First-principles data

a-InGaZnO4 at a low density of 4.75 g/cm³, O atom (bonded to 3 In and 1 Zn; 3.67 Å from the defect) at an O vacancy (charge +2; the missing O was bonded to 1 In, 1 Ga and 1 Zn; nearest metals In at 2.4 Å, Zn at 2.5 Å, Ga at 3.0 Å, Ga at 3.4 Å and Zn at 3.8 Å); r2SCAN (remark: such values missed their lab check; a learned potential made the glass; includes a lasting rearrangement of the glass); ¹⁷O quadrupole coupling C_Q (eQV_zz/h) 1.94 MHz; quadrupole asymmetry parameter η 0.59